Computed values

We ran HSE06 on Ag2HgGeTeS3 (space group No. 1) (remark: doubtful: it includes the strain energy of another functional's geometry) and found that its Ag2HgGeTe4–Ag2HgGeS4 mixing energy (I-4 endmembers as reference) is 20.95 meV/atom.

When the (11-20) ordered YCuGe0.5Sn0.5 surface (space group No. 156) (d_slab = 6.5 Å) is calculated with PBEsol, the calculated energy band gap is 0.00 eV.

We ran optB88-vdW on Bi substituting for Ir in Nb3Ir (space group Pm-3n) (1 in 8) and found that its average DOS within approximately ±0.4 eV of the Fermi level is 0.835 states/eV per atom.

When Pt substituting for Ni in ZrNiB4 (space group No. 65) (site fraction 1/4) is calculated with r2SCAN+rVV10, the average DOS within approximately ±0.4 eV of the Fermi level is 0.280 states/eV per atom.